Formula & Symmetry & Theory & Result \\
\hline
Pb$_2$MgWO$_6$ & Pnma & HSE06 & theoretical min. direct gap 3.46 eV; bandgap calculated with spin–orbit coupling (SOC) 3.40 eV; theoretical direct band gap with SOC 3.40 eV \\
(NO$_2$)AsF$_6$ & C2/m & HSE06 & theoretical min. direct gap 6.01 eV; bandgap calculated with spin–orbit coupling (SOC) 5.97 eV \\